Q: What does DFT-PBEsol give for MgNbFeAl (space group F-43m)?
A: The calculated Eg (direct) is 1.159 eV.

Q: What does DFT (r2SCAN) give for Y2SbTe (space group Imma)?
A: The ΔHf is -1.52 eV per atom.

Task: estimate the rSCAN result for Cs2ScI5 (space group P4/mmm) (remark: doubtful: it includes the strain energy of another functional's geometry).
Answer: ΔHf -1.76 eV per atom

Task: estimate the PBE+U result for NaCo4F13 (space group I-4).
Answer: unit cell dimension a 9.347 Å and cell length c 4.833 Å